DFT results

- (112̄0) face of 4H-SiC, initially bare, after uptake of 3.7 Cl per square nanometre, reaction HCl(g) → Cl(surface) + 1/2 H2(g), 1.07 nm² cell: rev-vdW-DF2//r2SCAN+rVV10 (remark: r2SCAN+rVV10 missed its lab check on metals) mean ΔE_rxn from zero up to this coverage -1.29 eV
- F-passivated Si(111) slab, one F per top Si atom, with 6.9 F per square nanometre adsorbed on it, reaction 1/2 F2(g) → F(surface), 1.15 nm² cell: rev-vdW-DF2//r2SCAN+rVV10 (remark: r2SCAN+rVV10 missed its lab check on metals; a rebuilt layer, which a real surface needn't reach) mean ΔE_rxn from zero up to this coverage -3.73 eV, mean energy of reaction for raising the coverage from 5.2 per nm² to this value -3.80 eV
- initially clean GaN(101̄0) with 4.1 nm⁻² of N replaced, each by 3 Br, reaction N(surface) + 3/2 Br2(g) → 3 Br(surface) + 1/2 N2(g), 0.99 nm² cell: rev-vdW-DF2//r2SCAN+rVV10 (remark: not checked against measurements; a rebuilt layer, which a real surface needn't reach) mean ΔE_rxn from zero up to this coverage -3.78 eV
- H-terminated Ge(110) (one H per top Ge atom) with 6.6 H per nm² replaced by Cl, reaction H(surface) + 1/2 Cl2(g) → Cl(surface) + 1/2 H2(g), 1.36 nm² cell: r2SCAN+rVV10 (remark: this method missed its lab check on metals) mean ΔE_rxn from zero up to this coverage -1.54 eV
- amorphous SiO₂ with OH (rearranged, 1.4 HF adsorbed per nm²), reaction HF(g) → HF(surface, split or whole), 1.45 nm² cell: RPBE//r2SCAN+rVV10 (remark: not checked against measurements; a rebuilt layer, which a real surface needn't reach; one patch of a glass that a learned potential made) mean ΔE_rxn from zero up to this coverage -0.80 eV, mean energy of reaction for raising the coverage from 0.7 per nm² to this value -0.73 eV
- hydroxylated α-Al2O3(1-102), with 4.1 terminal OH and 4.1 bridging OH per nm², after adsorbing 3.3 HCl per nm², reaction HCl(g) → HCl(surface, split or whole), 1.22 nm² cell: HSE06//r2SCAN+rVV10 (remark: not checked against measurements; the starting surface has a lower form) mean ΔE_rxn from zero up to this coverage -1.78 eV, mean energy of reaction for raising the coverage from 1.6 per nm² to this value -1.56 eV